silanol-terminated SiO2 (α-cristobalite, (101) face) with 4.9 single ≡Si–OH sites per nm², O atom (in C6H20HfLaN3O2; bonded to 2 H and La; donating an H bond to O) of the adsorbed product of the step La-O-H* + Hf(NMe2)4 → La-O-Hf(NMe2)3* + HNMe2 (earlier: LaCp3 binds at O-H and loses Cp as CpH, then H2O replaces the grafted group's Cp with OH, releasing CpH (twice)), adsorption density 0.61 nm⁻²; HSE06 ΔSCF on r²SCAN+rVV10 geometries (remark: its lab check passed, but had no case like this; the product may have lower forms; less sure, as electrons probably drifted into a level that the hole pulls down); O 1s core-electron binding energy (CEBE) from the adsorbate-free substrate's vacuum level on a scale anchored to one measured line: 539.57 eV; O 1s core-level shift with respect to the substrate line: 1.62 eV